Computed values

formula; symmetry; system; functional; remark; result
CrB-type NiB; -; -; r2SCAN+rVV10; -; density of states within about 0.4 eV of the Fermi level 0.285 states/eV per atom
Mg2Cr2Fe4B7C; C2/m; far pair; r2SCAN meta-GGA; doubtful: the cells may be in different spin or electronic states, so their differences needn't come from the stated change; "density of states within about 0.4 eV of the Fermi level 0.443 states/eV per atom; spin polarisation near the Fermi level 1.41 %; net spin moment of the cell 17.41 μB"
BaCu2Si; R-3m; neutral Si vacancy, relative to the pure elements, supercell of 32 atoms; DFT (PBEsol); -; defect formation energy 2.64 eV
V3N2; R-3c; -; r2SCAN meta-GGA; -; density of states within about 0.2 eV of the Fermi level 0.683 states/eV per atom
Co5Ni; P-62m; (10-10) surface, 7.4 Å film; r2SCAN+rVV10; -; "density of states within about 0.2 eV of the Fermi level 0.828 states/eV per atom; largest spin moment on one atom 2.112 μB"
MoN; P63/mmc; -; AM05; -; density of states within about 0.4 eV of the Fermi level 0.421 states/eV per atom
Au4Cu2Zn3; -; (001) film, ≈12-Å-thick layer, indices in the ordered crystal's lattice basis; BEEF-vdW; -; density of states within about 0.2 eV of the Fermi level 0.260 states/eV per atom
CaPdO3; P6322; -; DSH; -; "computed widest gap near the Fermi level 4.618 eV; computed gap between filled and empty levels 4.618 eV"
Cr2FeAl; F-43m; (110) surface, 8.0 Å film; optB86b-vdW; doubtful: it includes the strain energy of another functional's geometry; surface energy 2.61 J/m²
Ru3CoAl4; P4/mmm; -; HSE06 hybrid DFT; -; density of states within about 0.4 eV of the Fermi level 0.482 states/eV per atom
V12AsP3; Fm-3; -; SevenNet-0 (machine-learned potential); -; energy of formation -0.56 eV per atom
Cs2RuCl6; Fm-3m; (110) slab, film thickness 10.7 Å; r2SCAN meta-GGA; -; largest spin moment on one atom 1.459 μB